We ran rSCAN on Rb2LiMnH6 (space group P-3m1) (remark: doubtful: it includes the strain energy of another functional's geometry) and found that its formation energy from the elements is -0.3 eV per atom.
We ran DFT-r2SCAN on a two-dimensional (2D) nanosheet of Hf2SnSe6 (space group C2/m) (2L) and found that its electron affinity χ is 5.4 eV.